DFT results

Task: estimate the r2SCAN on HSE06 geometries result for Al$_{Si}$-F$_{O}$ in quartz (SiO$_2$) (space group P3$_2$21, trigonal) (charge +1, spin 1/2, about C1 symmetry, nucleus: O with 1 Si at 1.63 Å and 1 Al at 1.70 Å, 2.62 Å from the atom with the most spin) (remark: HSE06, which gave the structure, may spread the hole too far; in a test radical the isotropic part was over 25% off the all-electron value).
Answer: a$_{iso}$(¹⁷O) -30.3 MHz and ¹⁷O dipolar hyperfine coupling T (A∥ = a$_{iso}$ + 2T) -44.0 MHz

Task: estimate the HSE06 result for Ni on Hf's site in monoclinic HfO2 (space group P21/c) (charge 0, spin 1, about C1 symmetry, nucleus: O with 1 Ni at 1.86 Å and 2 Hf at 2.05 to 2.12 Å, 1.86 Å from the atom with the most spin) (remark: the ground state is unsure).
Answer: a$_{iso}$(¹⁷O) -3.72 MHz, ¹⁷O dipolar hyperfine coupling T (A∥ = a$_{iso}$ + 2T) 3.17 MHz, ¹⁷O NQCC -5.99 MHz, electric field gradient asymmetry parameter 0.16, Voronoi atomic spin population ρ -0.031 electrons and atomic p spin population ρ$_p$ (PAW sphere) -0.028 electrons